Hf₄CP₄ (No. 139), biaxially strained by -2.4% in the (001) plane
functional: PBEsol
strain along the (001) plane normal: 3.028 %

WMoGeSi3 (P4mm), +2.4% biaxial strain in the (001) plane
functional: PBE
strain along the (001) plane normal: -0.856 %